Computed values

(NH4)2NaCrF6 [No. 225] was studied in r²SCAN+U, where its Bader partial charge averaged over Na sites equals 0.92 e, its Bader partial charge averaged over Cr sites equals 2.02 e, its Bader partial charge averaged over N sites equals -1.13 e, its Bader partial charge averaged over H sites equals 0.50 e and its Bader partial charge averaged over F sites equals -0.78 e.
Within r²SCAN, Y6Co2Ga intermetallic [No. 71] is found to have a Bader partial charge averaged over Y sites of 1.06 e, a Bader partial charge averaged over Co sites of -1.99 e and a Bader partial charge averaged over Ga sites of -2.39 e.
Within r²SCAN, Ga3Sn intermetallic [No. 139] is found to have a Bader partial charge averaged over Ga sites of -0.01 e and a Bader partial charge averaged over Sn sites of 0.04 e.
Within r²SCAN+rVV10, the silver magnesium chloride Ag3MgCl8 [No. 12] is found to have a Bader partial charge averaged over Ag sites of 0.83 e, a Bader partial charge averaged over Mg sites of 1.74 e and a Bader partial charge averaged over Cl sites of -0.53 e.
C3H10Cl2N2 [P21/c] was studied in r²SCAN+rVV10, where its Bader partial charge averaged over C sites equals 0.26 e, its Bader partial charge averaged over H sites equals 0.18 e, its Bader partial charge averaged over N sites equals -0.75 e and its Bader partial charge averaged over Cl sites equals -0.51 e.
Within r²SCAN, the tantalum cobalt silicide Ta2CoSi2 [No. 12] is found to have a Bader partial charge averaged over Ta sites of 1.10 e, a Bader partial charge averaged over Co sites of -0.87 e and a Bader partial charge averaged over Si sites of -0.67 e.
Within r²SCAN+rVV10, the mercury tin selenide HgSnSe [No. 156] is found to have a Bader partial charge averaged over Hg sites of -0.05 e, a Bader partial charge averaged over Sn sites of 0.84 e and a Bader partial charge averaged over Se sites of -0.79 e.
La2CoCu3 intermetallic [No. 25] was studied in r²SCAN, where its Bader partial charge averaged over La sites equals 1.39 e, its Bader partial charge averaged over Co sites equals -0.70 e and its Bader partial charge averaged over Cu sites equals -0.69 e.
the strontium holmium sulfide SrHo2S4 [No. 62] was studied in r²SCAN, where its Bader partial charge averaged over Sr sites equals 1.56 e, its Bader partial charge averaged over Ho sites equals 1.98 e and its Bader partial charge averaged over S sites equals -1.38 e.
Within r²SCAN+U, the potassium neptunium fluoride KNpF6 [No. 163] is found to have a Bader partial charge averaged over K sites of 0.93 e, a Bader partial charge averaged over Np sites of 3.05 e and a Bader partial charge averaged over F sites of -0.66 e.
Pt2AgAu4 intermetallic [No. 1] was studied in r²SCAN, where its Bader partial charge averaged over Pt sites equals -0.14 e, its Bader partial charge averaged over Ag sites equals 0.29 e and its Bader partial charge averaged over Au sites equals 0.00 e.
Within r²SCAN, Y4Ge7 [C2221] is found to have a Bader partial charge averaged over Y sites of 1.63 e and a Bader partial charge averaged over Ge sites of -0.93 e.
Within r²SCAN+rVV10, C26H38N6Ni [No. 12] is found to have a Bader partial charge averaged over N sites of -1.37 e, a Bader partial charge averaged over H sites of 0.04 e, a Bader partial charge averaged over Ni sites of 0.69 e and a Bader partial charge averaged over C sites of 0.22 e.
Within r²SCAN, ScCoAl intermetallic [No. 62] is found to have a Bader partial charge averaged over Sc sites of 1.48 e, a Bader partial charge averaged over Co sites of -2.40 e and a Bader partial charge averaged over Al sites of 0.93 e.
Np2O5Cl4 [No. 2] was studied in r²SCAN+rVV10, where its Bader partial charge averaged over Np sites equals 2.86 e, its Bader partial charge averaged over O sites equals -0.78 e and its Bader partial charge averaged over Cl sites equals -0.46 e.
Within r²SCAN, Ca12Zn6Ga [Im-3] is found to have a Bader partial charge averaged over Ca sites of 1.21 e, a Bader partial charge averaged over Zn sites of -1.90 e and a Bader partial charge averaged over Ga sites of -3.12 e.